Formula & Symmetry & Theory & m_e* [mₑ] \\
\hline
As4BeCdGe2 & I-4 & r2SCAN & 0.23 \\
Li2SrTiS4 & I-42m & r2SCAN & 3.00 \\
BaI4Yb & P2/m & r2SCAN+rVV10 & 0.57 \\
Ac2S6TlU & R3 & r2SCAN+rVV10 & 9.20 \\
HfO6Sr2Zr & Fm-3m & r2SCAN & 0.54 \\
C14H12Co3N2O12 & P-1 & r2SCAN+rVV10 & 4.30 \\
In2BP3O12 & P63/m & r2SCAN & 0.58 \\
IrNb3(PO4)6 & R3 & r2SCAN & 7.10 \\
Fe2MgO8P2 & C2/c & r2SCAN+U & 8.20 \\
Ra2OsO6 & Fm-3m & r2SCAN & 1.00 \\
BaBr6LiY & P-31c & r2SCAN+rVV10 & 3.50 \\
O7P2PdZn & Imma & r2SCAN & 2.20 \\